DFT results

[DFT-PBEsol] monoclinic Ga₈AsP₃Sb₄ (C2, #5): direction-averaged hole mass mh (harmonic mean) = 0.100 m₀
[DFT-PBEsol] monoclinic MgZnSn₂P₄O₁₆ (C2/m, #12), (001) plane strained biaxially by +1.5%: direction-averaged hole mass mh (harmonic mean) = 2.053 m₀, ΔE vs. the undeformed cell = 3.777 meV/atom, average in-plane normal stress (+ tensile, − compressive) = 3.837 GPa